Q: What does r²SCAN+rVV10 give for OH/H2O-terminated AlN(0001) (3:1, one ligand on every top Al) after HCl adsorption at 8.0 nm⁻² (1.00 nm² surface cell) (remark: a rebuilt layer, which a real surface needn't reach; the polar slab has an unscreened field; the starting surface has a lower form)?
A: The average Bader atomic charge before the modification, for lifted surface Al bonded to 1 of the added Cl is 2.52 e and the mean Bader charge of lifted surface Al bonded to 1 Cl from the added atoms, after modification is 2.57 e.

Task: estimate the r²SCAN+rVV10 result for Br-covered GaAs(110) at a coverage of 17.7 Br atoms/nm², starting from the clean surface (1.35 nm² surface cell) (remark: a lower structure may exist; a rebuilt layer, which a real surface needn't reach).
Answer: average Bader atomic charge before the modification, for lifted surface As bonded to 1 of the added Br -0.71 e, mean Bader charge of lifted surface As bonded to 1 Br from the added atoms, after modification -0.05 e, avg. As–Ga backbond length, pre-modification (only bonds left intact, raised surface As with 1 added Br attached) 2.471 angstrom and mean bond length after surface treatment for the retained back bonds to gallium of a lifted surface arsenic atom binding 1 added Br 2.399 angstrom

Q: What does r²SCAN+rVV10 give for GaN(10-10) with 1.0 × 10¹⁴ OH cm⁻² replaced by F, starting from one OH per top Ga and one H per top N (0.99 nm² surface cell)?
A: The Q_Bader (mean, before modification) of surface Ga that ends up bonded to 1 added F is 1.75 e, the mean QTAIM (Bader) atomic charge of surface Ga in the modified surface, 1 added F attached is 1.79 e, the avg. Ga-N back bond length, surface before modification, intact bonds, surface Ga with 1 added F is 1.946 angstrom and the mean Ga–N back-bond length after modification, intact back bonds of surface Ga bonded to 1 added F is 1.932 angstrom.

Q: What does r²SCAN+rVV10 give for β-Si3N4(0001) terminated with 6.0 OH and 6.0 NH per nm², at an adsorbed HF coverage of 1.3 per nm² (1.50 nm² surface cell) (remark: a rebuilt layer, which a real surface needn't reach; the starting surface has a lower form)?
A: The average Bader atomic charge before the modification, for lifted surface N bonded to 1 of the added H is -2.01 e and the mean Bader charge of lifted surface N bonded to 1 H from the added atoms, after modification is -1.10 e.

Task: estimate the r²SCAN+rVV10 result for H-saturated 4H-SiC(000-1) (one H on each topmost C) after 6.1 O/nm² of adsorption (0.98 nm² surface cell) (remark: a rebuilt layer, which a real surface needn't reach; on the hexagonally stacked one of this polytype's two terraces; this coverage is unstable against its neighbours, or a lower structure was missed).
Answer: Q_Bader (mean, before modification) of surface Si that ends up bonded to 1 added O 2.91 e, mean QTAIM (Bader) atomic charge of surface Si in the modified surface, 1 added O attached 2.99 e, avg. Si-C back bond length, surface before modification, intact bonds, surface Si with 1 added O 1.879 angstrom and mean Si–C back-bond length after modification, intact back bonds of surface Si bonded to 1 added O 1.863 angstrom

Q: What does r²SCAN+rVV10 give for reconstructed SrO-terminated tetragonal SrTiO3(001) after hydroxylation, with bridging OH on two Sr and lattice OH, carrying 0.8 adsorbed HF per nm² (1.21 nm² surface cell) (remark: a rebuilt layer, which a real surface needn't reach)?
A: The Q_Bader (mean, before modification) of surface O that ends up bonded to 1 added H is -1.33 e, the mean QTAIM (Bader) atomic charge of surface O in the modified surface, 1 added H attached is -1.25 e, the avg. O-Sr back bond length, surface before modification, intact bonds, surface O with 1 added H is 2.537 angstrom and the mean O–Sr back-bond length after modification, intact back bonds of surface O bonded to 1 added H is 2.632 angstrom.

Task: estimate the r²SCAN+rVV10 result for TiO2(001) (anatase, initially bare) after HBr adsorption to a surface coverage of 10.9 per square nanometer (1.28 nm² surface cell) (remark: a lower structure may exist; a rebuilt layer, which a real surface needn't reach; the starting surface has a lower form).
Answer: average Bader atomic charge before the modification, for lifted surface O bonded to 2 of the added H -1.10 e and mean Bader charge of lifted surface O bonded to 2 H from the added atoms, after modification -1.21 e